{"compound": "monoclinic Y6ScBN8", "space_group": "P2/m, monoclinic", "method": "DFT (r2SCAN)", "mass density [g/cm3]": 5.442, "mean nearest-neighbour distance [Å]": 2.282, "length of lattice vector a [Å]": 5.997, "b-axis lattice constant [Å]": 3.282, "lattice constant c [Å]": 10.97, "lattice parameter β (conventional cell) [deg]": 97.87}
{"compound": "Cd3MnS3Se", "space_group": "P4/mmm", "method": "TM", "remark": "not the ground state", "DOS near EF (about ±0.2 eV) [states/eV per atom]": 0.065, "electron spin polarization in an energy window around EF [%]": 64.94, "max. atomic spin moment ms [μB]": 4.434}